{"compound": "interstitial fluorine in the subsurface region of stepped Rh(211)", "system": "4 F adatoms per cell (5.6 nm⁻²), the most weakly bound one moved to its preferred site between 2.15 and 4.3 Å deep while the rest remain adsorbed", "method": "rev-vdW-DF2", "remark": "this method missed its lab check on pure metals", "energy relative to F on the surface [eV]": 4.74}
{"compound": "subsurface interstitial F under the N-terminated ε-TaN(10-11) surface", "system": "4 F adatoms per cell (4.8 nm⁻²), the most weakly bound one moved to its preferred site between 2.15 and 4.3 Å deep while the rest remain adsorbed", "method": "rev-vdW-DF2", "remark": "this method missed its lab check on pure metals", "energy relative to F on the surface [eV]": 3.29}